Calculated properties

r2SCAN+rVV10 gives the band of the antisymmetric N-C stretch of CH3 bonded to N (mixed with the rock of CH3 bonded to N; the lower in wavenumber of 2 such; one mode per cell) at the reacting site after the step O-H* + HfCp(NMe2)3 → O-Hf(C5H5)(NMe2)2* + HNMe2 on α-cristobalite SiO<sub>2</sub>(101) surface with 4.9 single silanol groups per nm² (1.6 nm² surface cell) (remark: the product may have lower forms) a mean length of the stretching bonds of 1.462 Å, a Cartesian force constant between the bond's two atoms (along the bond) of 19.1 eV/Å² and a share of the named motion in the band of 49 %.